Calculated properties

m-hafnium oxide, Os(Hf), overall spin moment 2 μB when the defect charge is 0, 1 μB when it is -1; HSE06 hybrid DFT (remark: the host also self-traps holes; such values missed their lab check); emission linewidth at 0 K for hole capture by the -1 charge state: 0.51 eV
beta-silicon nitride, Si(i), overall spin moment 1 μB when the defect charge is -1, 0 μB when it is -2; DD-r2SCAN (remark: such values missed their lab check); free-to-bound emission linewidth at 0 K (electron capture in charge state -1): 0.42 eV; emission linewidth at 0 K for hole capture by the -2 charge state: 0.55 eV
4H-silicon carbide, Cu(Si), at the h site of Si, total magnetic moment 2 μ_B for q = -1 and 1 μ_B for q = -2; DD-r2SCAN (remark: such values missed their lab check); free-to-bound emission linewidth at 0 K (electron capture in charge state -1): 0.34 eV; emission linewidth at 0 K for hole capture by the -2 charge state: 0.34 eV